Formula; Symmetry; Case; experimental value; Method; Computed electronic band gap [eV]
cinnabar-type mercury telluride; -; +1.5% (0001) biaxial strain; unstrained HgTe (phase not stated): band gap 0.0 eV (zero-gap material); GW (G0W0@PBE); 0.70
silica (SiO2); C2, No. 5; at 5 GPa; SiO2 (phase not stated) at ambient pressure: band gap 9.0 eV (300 K); GLLB-SC; 10.45
beryllium chloride (BeCl2); P-3m1, No. 164; -0.8% strain applied along the [1-100] axis; -; GW (G0W0@PBE); 7.98
Zr3SiO8; P-43m, No. 215; -; -; PBE; 4.01